Computed values

We ran Meep, on r²SCAN with the gap of HSE06 on PbSnO2 [P4mm] and found that its wire-grid polarizer extinction ratio at 248 nm is 40.7 dB and its transmission of the wire grid at 248 nm is 43 %.
When monoclinic Pt5P5HS5Cl2 [Cc] (gap: HSE06, wavelength: 248, period: 100, width: 30, height: 180) is calculated with Meep, on r²SCAN with the gap of HSE06, the wire-grid polarizer extinction ratio at 248 nm is 59.1 dB and the transmission of the wire grid at 248 nm is 34 %.
When orthorhombic W2TaB3 [Cmcm] (gap: HSE06, wavelength: 248, period: 100, width: 30, height: 150) is calculated with an index that was given by hand (remark: with an index that was given by hand), the wire-grid polarizer extinction ratio at 248 nm is 35.6 dB, the transmission of the wire grid at 248 nm is 43 %, the film n at 248 nm is 2.40 and the k_film(248 nm) is 1.87.
We ran Meep, on r²SCAN on CrRuB4 [Pmma] (gap: HSE06, wavelength: 248, period: 100, width: 30, height: 150) and found that its wire-grid polarizer extinction ratio at 248 nm is 33.0 dB and its transmission of the wire grid at 248 nm is 48 %.
We ran Meep, on r²SCAN+rVV10 with the gap of HSE06 on ScHfIrPtSb2 [R3m] and found that its wire-grid polarizer extinction ratio at 248 nm is 41.1 dB and its transmission of the wire grid at 248 nm is 40 %.
When tetragonal Ag2SrSiSe4 [I-42m] (gap: HSE06, wavelength: 248, period: 100, width: 30, height: 150) is calculated with Meep, on r²SCAN with the gap of HSE06, the wire-grid polarizer extinction ratio at 248 nm is 43.3 dB and the transmission of the wire grid at 248 nm is 42 %.
We ran Meep, on r²SCAN with the gap of HSE06 on orthorhombic Al2BiLaS6 [Pmn21] and found that its wire-grid polarizer extinction ratio at 248 nm is 45.5 dB and its transmission of the wire grid at 248 nm is 39 %.
We ran an index that was given by hand on chalcopyrite LiInTe2 [I-42d] (gap: HSE06, wavelength: 248, period: 100, width: 30, height: 150) (remark: with an index that was given by hand) and found that its wire-grid polarizer extinction ratio at 248 nm is 57.4 dB, its transmission of the wire grid at 248 nm is 41 %, its film n at 248 nm is 2.76 and its k_film(248 nm) is 1.56.
We ran Meep, on r²SCAN with the gap of HSE06 on tetragonal CrFeSr2AsO3 [P4/nmm] and found that its wire-grid polarizer extinction ratio at 248 nm is 18.9 dB and its transmission of the wire grid at 248 nm is 52 %.
When orthorhombic Zn3KRbTe4 [Ima2] is calculated with Meep, on r²SCAN+rVV10 with the gap of HSE06, the wire-grid polarizer extinction ratio at 248 nm is 46.0 dB and the transmission of the wire grid at 248 nm is 38 %.
When orthorhombic MoInScO6 [Pbcn] (gap: HSE06, wavelength: 248, period: 100, width: 30, height: 150) is calculated with Meep, on r²SCAN with the gap of HSE06, the wire-grid polarizer extinction ratio at 248 nm is 47.5 dB and the transmission of the wire grid at 248 nm is 42 %.
When tetragonal RuLa3N4F [I4/mcm] is calculated with Meep, on r²SCAN+rVV10, the wire-grid polarizer extinction ratio at 248 nm is 35.0 dB and the transmission of the wire grid at 248 nm is 44 %.
When tetragonal GaBa3O5 [I4/mcm] is calculated with Meep, on r²SCAN, the wire-grid polarizer extinction ratio at 248 nm is 0.4 dB and the transmission of the wire grid at 248 nm is 99 %.
We ran Meep, on r²SCAN+U on orthorhombic Pt3CuO6 [Cmmm] and found that its wire-grid polarizer extinction ratio at 248 nm is 25.7 dB and its transmission of the wire grid at 248 nm is 45 %.
We ran Meep, on r²SCAN on orthorhombic AlBiBa2Te3Se2 [Pnma] (gap: own, wavelength: 248, period: 100, width: 30, height: 150) and found that its wire-grid polarizer extinction ratio at 248 nm is 37.8 dB and its transmission of the wire grid at 248 nm is 43 %.
We ran Meep, on r²SCAN with the gap of HSE06 on SrPbTi2S6 [P21/m] and found that its wire-grid polarizer extinction ratio at 248 nm is 42.7 dB and its transmission of the wire grid at 248 nm is 41 %.